{"formula": "Zr4CrN5", "sg": "I4/m", "xc": "LAK", "net magnetic moment [μB per atom]": 0.31}